- Q³ α-cristobalite SiO2(101) surface (4.9 SiOH nm⁻²), band of the rock of CH3 bonded to N (mixed with the antisymmetric N-C stretch of CH3 bonded to N; the 3rd highest in wavenumber of 3 such; 6 modes per cell) at the reacting site after the step Mg-O-H* + Hf(NMe2)4 → Mg-O-Hf(NMe2)3* + HNMe2 (earlier: MgCp2 binds at O-H and loses Cp as CpH, then H2O replaces the grafted group's Cp with OH, releasing CpH), 1.6 nm² supercell: rev-vdW-DF2 (remark: such values missed their lab check in r2SCAN+rVV10; the product may have lower forms) intensity-weighted band centre (harmonic) 1043 1/cm